{"compound": "WTiS2Se2", "space_group": "No. 164", "system": "under biaxial strain of -0.5% in the (0001) plane", "method": "HISS", "density of states within about 0.4 eV of the Fermi level [states/eV per atom]": 0.153}
{"compound": "C26H12Br4FeO2S12", "space_group": "No. 15", "system": "ε_biax = +2% in the (001) plane, all other strains zero", "method": "rVV10", "density of states within about 0.4 eV of the Fermi level [states/eV per atom]": 0.111, "spin polarisation near the Fermi level [%]": -39.72, "largest spin moment on one atom [μB]": 3.659, "energy relative to the unstrained cell [meV/atom]": 1.163, "mean in-plane stress, positive in tension [GPa]": 0.580}
{"compound": "NbS2", "space_group": "No. 194", "system": "-3% [11-20] uniaxial strain", "method": "GFN1-xTB (tight binding)", "remark": "doubtful: it relaxed to a cell whose proportions differ from the given one's by over 8%", "density of states within about 0.4 eV of the Fermi level [states/eV per atom]": 0.900, "energy relative to the unstrained cell [meV/atom]": 3.782, "uniaxial stress, positive in tension [GPa]": -3.063}
{"compound": "Au12Mn3Sc", "space_group": "No. 123", "method": "rMS-RPBEl", "remark": "not the ground state", "density of states within about 0.4 eV of the Fermi level [states/eV per atom]": 0.465, "spin polarisation near the Fermi level [%]": -26.20, "largest spin moment on one atom [μB]": 4.277}
{"compound": "CuLa3", "space_group": "No. 62", "method": "DFT (LDA)", "density of states within about 0.4 eV of the Fermi level [states/eV per atom]": 1.384}
{"compound": "SnCu6O8", "space_group": "No. 225", "system": "at 6 gigapascals", "method": "BLYP", "density of states within about 0.4 eV of the Fermi level [states/eV per atom]": 0.433}
{"compound": "Ni3PdCo3Fe7", "space_group": "No. 99", "method": "DFT-PBEsol", "density of states within about 0.4 eV of the Fermi level [states/eV per atom]": 0.993, "spin polarisation near the Fermi level [%]": -44.77, "largest spin moment on one atom [μB]": 2.770}
{"compound": "Mo7W5", "space_group": "No. 10", "system": "under biaxial strain of -1% in the (001) plane", "method": "DFT-PBEsol", "remark": "doubtful", "density of states within about 0.4 eV of the Fermi level [states/eV per atom]": 0.557}
{"compound": "NbSi2C3", "space_group": "No. 156", "system": "at 9 gigapascals", "method": "DFT (LDA)", "density of states within about 0.4 eV of the Fermi level [states/eV per atom]": 0.235}
{"compound": "Au2Cr", "space_group": "No. 62", "method": "TM", "remark": "not the ground state", "density of states within about 0.4 eV of the Fermi level [states/eV per atom]": 0.768, "spin polarisation near the Fermi level [%]": 44.96, "largest spin moment on one atom [μB]": 3.573}
{"compound": "VTa7C4", "space_group": "No. 6", "method": "DFT-r2SCAN", "density of states within about 0.4 eV of the Fermi level [states/eV per atom]": 0.273}
{"compound": "Au4In3Sn3Sb2", "space_group": "R3m", "system": "+0.5% biaxial strain in the (0001) plane", "method": "DFT-PBEsol", "density of states within about 0.4 eV of the Fermi level [states/eV per atom]": 0.432, "energy relative to the unstrained cell [meV/atom]": 0.186, "mean in-plane stress, positive in tension [GPa]": 0.140}
{"compound": "Al10TiTa", "space_group": "No. 148", "system": "under biaxial strain of -1.5% in the (11-20) plane", "method": "DFT-PBEsol", "density of states within about 0.4 eV of the Fermi level [states/eV per atom]": 0.441, "energy relative to the unstrained cell [meV/atom]": 5.512, "mean in-plane stress, positive in tension [GPa]": -3.737}
{"compound": "Ag3AsO4", "space_group": "No. 218", "system": "under biaxial strain of -3% in the (001) plane", "method": "DFT-r2SCAN", "density of states within about 0.4 eV of the Fermi level [states/eV per atom]": 0.244, "energy relative to the unstrained cell [meV/atom]": 7.993, "mean in-plane stress, positive in tension [GPa]": -2.841}
{"compound": "Cu2AuGeTe4", "space_group": "No. 39", "method": "DFT (LDA)", "density of states within about 0.4 eV of the Fermi level [states/eV per atom]": 0.425}
{"compound": "MoAsP", "space_group": "No. 29", "system": "under biaxial strain of +2% in the (001) plane", "method": "MS0", "density of states within about 0.4 eV of the Fermi level [states/eV per atom]": 0.236}